Calculated properties

Crystal & Symmetry & Method & ΔH$_{f}$ [eV per atom] \\
\hline
barium stannate & R$\bar{3}$, no. 148 & HSE06 & -2.16 \\